Simulation summary

| crystal | symmetry | system | functional | remark | calculated bandgap [eV] |
|---|---|---|---|---|---|
| Ir₂Al₃ | #194 | under 6 GPa pressure | MS-B86bl | - | 0.00 |
| Cs2TiClBr5 | I4mm | - | GGA-PBEsol | - | 1.47 |
| Fe₂CuCo₂NiGa₂ | #115 | - | vdW-DF-cx | - | 0.00 |
| NbMo8 | I4/mmm | - | OFR2 | - | 0.00 |
| Ta2W3N5 | Amm2 | at 2.5 GPa | GGA-PBEsol | - | 0.00 |
| Nb₃S₂Te₄ | #156 | - | HSE06 hybrid DFT | - | 0.00 |
| Ti₃Co₃IrAl | #20 | - | EV93 | - | 0.00 |
| CsTlZn₂P₂ | #164 | - | r2SCAN meta-GGA | - | 0.51 |
| Y₃RhAgPdGa₃ | #174 | [112̄0] axis strained uniaxially by +1.5% | r2SCAN+D3(BJ) | - | 0.00 |
| ordered Mg₀.₂₅Hg₀.₂₅Zn₀.₅Te₀.₅Se₀.₅ | #1 | - | HSE06 hybrid DFT | - | 1.69 |
| BaBi₂HfO₆ | #146 | shear strain of +1.5% between the [0001] and [11̄00] directions | mBEEF | - | 3.38 |
| TiMoFe₂As₄ | #6 | - | HISS | - | 0.00 |
| LiSr₂AuO₄ | #123 | - | TASK | - | 2.16 |
| ZrNb2Ti3Ge2Si | Amm2 | +2.4% biaxial strain in the (010) plane, other dimensions held | DFT-LDA | - | 0.00 |
| W2MoCo3 | Pmm2 | +2.4% biaxial strain in the (010) plane | HISS | - | 0.00 |
| ordered Hg₀.₂₅Zn₀.₇₅S₀.₇₅Te₀.₂₅ | #160 | - | HSE06 hybrid DFT | - | 0.00 |
| Se₂S | #1 | -2.4% isotropic strain within the (001) plane | HSE06+D3 | - | 2.34 |
| Co₂Ga₂Se₅ | #164 | under 4.5 GPa pressure | HISS | - | 0.00 |
| La₄NbAs₂Te | #10 | - | HSE06 hybrid DFT | - | 0.00 |
| Y₂Co₅P₂ | #123 | - | r2SCAN+rVV10 | - | 0.00 |
| NiAgSn₆ | #148 | - | MS-B86bl | - | 0.00 |
| PbSnSe₂ | #38 | [010] axis strained uniaxially by -1% | DFT-LDA | - | 0.29 |
| Ag2HgSiS2Te2 | C2 | - | TASK | - | 1.04 |
| Ti₄NiAg | #123 | -1% isotropic strain within the (110) plane | HSEsol | - | 0.00 |
| Ta₃Mn₂Ag | #123 | - | HSE06 hybrid DFT | - | 0.00 |
| Ti₂Fe₇ | #69 | - | PBEsol+DMFT | - | 0.00 |
| TlNbO₄ | #13 | - | DSH | - | 4.22 |
| ordered Sn₁.₅Si₁.₅N₄ | #5 | [001] axis strained uniaxially by +1% | HSE06 hybrid DFT | - | 2.80 |
| ordered Mg₀.₄Cd₀.₄Hg₀.₂Te | #8 | +2% equibiaxial strain in (001), other strain components zero | r2SCAN meta-GGA | - | 1.26 |
| Zr₂NiGeSi | #12 | -2.4% isotropic strain within the (001) plane | HSE06 hybrid DFT | - | 0.00 |
| Mg3RhO6 | R-3 | - | v2-sregTM | doubtful: a missing or small moment may come from starting with too little spin, or none | 0.00 |
| Rb2SnSb2 | Ibam | - | DD-RSH-CAM | - | 1.45 |